D03 Fe3Ge(110) surface, t_film = 4.0 Å / DFT-r2SCAN / work function Φ 4.56 eV
Ga4Al3N3P4 in Cm, carbon on the nitrogen site (C_N) (next to 4 Al), 1 in every 9 substituted / DFT (LDA) (remark: doubtful) / net spin magnetic moment per cell 0.000 Bohr magnetons / maximum atom-resolved spin moment 0.000 Bohr magnetons
MnS2, iron on the manganese site (Fe_Mn) in a sheet, x_Fe = 25% / PBEsol+SOC (remark: doubtful: the moment doesn't fit the electron count, so bands are partly filled on this k-mesh) / net spin magnetic moment per cell 10.36 Bohr magnetons / maximum atom-resolved spin moment 2.819 Bohr magnetons / magnitude of the largest atomic orbital magnetic moment 0.093 Bohr magnetons
Ti2HgCl4 in P-1, S substituting for Cl (site 2 of 2), 1 in 16 / r²SCAN+D3(BJ) (remark: doubtful: the cell isn't fully relaxed) / energy of substitution 0.20 eV
MgZn2O3(11-20) surface in P-3m1, t_film = 9.0 Å / DFT-HSE06 / valence band maximum below the vacuum level 5.82 eV
Pb4STe3 in C2/m, (100) surface, 21.8 Å film / DFT-r2SCAN / nearest-neighbor distance averaged over all atoms 3.002 Å / slab thickness d between the centres of the outermost atoms 22.11 Å / minimum distance between any two atoms 2.739 Å
Rb2TeCl2Br4 in I4/m / r²SCAN+D4 (remark: doubtful) / calculated direct gap Eg,dir 2.536 eV
MoVC2(10-10) surface in P-3m1, t_film = 7.4 Å / HLE17 / work function Φ 5.27 eV